Simulation summary

formula & space group & case & method & remark & result \\
\hline
wurtzite-derived beryllium silicon nitride & - & (010) in-plane biaxial strain of -1.5% & r2SCAN & - & average electron effective mass 0.47 m₀ \\
LaAuAl & C2/m & - & r2SCAN+rVV10 & - & DOS within ~0.2 eV of E$_F$ 0.565 states/eV per atom \\
Nb1 Pt3 & No. 11 & - & HSE06 & - & calculated VBM–CBM gap 0.00 eV \\
Al4 Mo3 & No. 139 & - & AM05 & doubtful: it includes the strain energy of another functional's geometry & E$_f$ -0.17 eV per atom \\
Bi4 Hf1 Pt4 Zr2 & No. 42 & - & LDA & doubtful: the gap is so narrow that the bands may be crossed or inverted & calculated VBM–CBM gap 0.08 eV \\
PtAg3 & I4/mmm & - & PET-OMAD-S (machine-learned potential) & - & E$_f$ 0.03 eV per atom \\
F6 Mg2 Sr1 & No. 12 & - & SevenNet-0 (machine-learned potential) & - & B$_0$ 59 GPa \\
Cd1 Mg1 S1 Se1 & No. 160 & - & DD-r2SCANH & - & calculated E$_g$^dir 2.888 eV \\